Calculated properties

Q: What does DFT-PBEsol give for Hg2AlIn7Sb8Te2 in Pm?
A: The mixing energy relative to HgIn4Sb4Te and HgAl4Sb4Te in the R3m structure is 4.238 meV/atom.